DFT results

Ti4NbN5 [R-3m]
functional: DFT-LDA
formation energy from the elements: -2.0 eV per atom

cubic perovskite BaMoO3, biaxial ε_∥ = +2%, (110) plane
functional: DFT (PBEsol)
atomic volume: 13 Å3/atom

Al4TeSe2S [P3m1]
functional: PBE0@PBE
computed E_g^dir: 2.806 eV

RbMnCrF6 [Imma]
functional: PBE+U
largest atomic spin magnetic moment: 4.670 μ_B